Simulation summary

Si diffusion along the Σ5 (001) twist grain boundary in fcc Rh by RPBE (remark: the same calculation in r2SCAN missed its lab check) => total activation energy for diffusion along [310] 1.58 eV, total activation energy for diffusion along [1̄30] 1.57 eV, activation energy difference relative to bulk diffusion, along the easiest direction -1.04 eV, Q_gb,min − Q_bulk + E_seg -1.59 eV
Cl diffusion along the Σ27 (115)[1-10] symmetric tilt grain boundary in fcc Cu by DFT-PBEsol (remark: the same calculation in r2SCAN missed its lab check) => total activation energy for diffusion along [11̄0] 1.00 eV, total activation energy for diffusion along [552̄] 1.39 eV, activation energy difference relative to bulk diffusion, along the easiest direction -0.60 eV, Q_gb,min − Q_bulk + E_seg -1.03 eV